Calculated properties

NbBe2C2 (P-3m1); r2SCAN; shear modulus μ: 231 GPa; elastic modulus: 531 GPa
triclinic Si2P2H7 (P-1, #2); r2SCAN; shear modulus μ: 3 GPa; elastic modulus: 7 GPa